a single Zr adatom at a close-packed step of Cu(100) / transition-state theory on PBEsol with r2SCAN+rVV10's prefactor (remark: the same calculation in r2SCAN+rVV10 missed its lab check on barriers; the adatom is metastable, as it's lower once it enters or rearranges the surface) / downhill hop rate across the step edge, per path, 25 °C: 3.7e-12 s⁻¹ / downhill hop rate across the step edge, per path, 100 °C: 2.5e-07 s⁻¹ / downhill hop rate across the step edge, per path, 250 °C: 0.079 s⁻¹ / downhill hop rate across the step edge, per path, 400 °C: 89 s⁻¹